Q: What does r²SCAN+U give for TlInUCl6 [P-31c, trigonal]?
A: The Tl 6s PDOS per atom integrated over occupied states is 2.0, the occupied Tl 6s band centre relative to the VBM is -4.04 eV, the Tl 6p PDOS per atom integrated over occupied states is 0.6, the In 5s PDOS per atom integrated over occupied states is 2.0, the occupied In 5s band centre relative to the VBM is -2.05 eV and the In 5p PDOS per atom integrated over occupied states is 0.7.